Simulation summary

- Si(111) terminated with one H per outermost Si atom, etch step (*Si)2SiF2 + HF(g) → (*Si)SiF3 + *SiH (HF breaking the Si-Si back bond; once the site has reacted with 1 HF), 1.15 nm² cell: transition-state theory on RPBE//r²SCAN+rVV10 (remark: r2SCAN+rVV10 missed its lab check on barriers) log10 of the gas-surface reaction rate per open site in s⁻¹ at 1 Torr and 25 °C, gas phase as the initial state -19.6, log10 of the gas-surface reaction rate per open site in s⁻¹ at 1 Torr and 250 °C, gas phase as the initial state -10.1, log10 of the gas-surface reaction rate per open site in s⁻¹ at 1 Torr and 600 °C, gas phase as the initial state -5.0